DFT results

At the DFT (r2SCAN) level, a (100)-oriented surface of nickel disilicide in Fm-3m, no. 225 (fluorite structure, 16.2 Å slab, stepped cleavage, lateral cell 5.38 Å by 5.38 Å, nickel atom (Ni) lying 2.39 Å under the outermost atom) shows a QTAIM atomic charge of -0.93 e and a nearest Ni–Si separation of 2.274 angstrom.